Calculated properties

Calculations on the etch step (*Ge)(*GeF)GeF2 + H2O(g) → (*Ge)GeF2(OH) + *GeHF (H2O breaking the Ge-Ge chain bond; once the site has reacted with 1 F2) on F-covered Ge(110) with one adatom bound to each topmost Ge (1.36 nm² cell) with rev-vdW-DF2//r²SCAN+rVV10 (remark: r2SCAN+rVV10 missed its lab check on barriers) yield an activation energy from the adsorbed state of 0.98 eV, a transition-state energy relative to the separated reactants of 0.30 eV and an Ea (reverse) of 0.61 eV.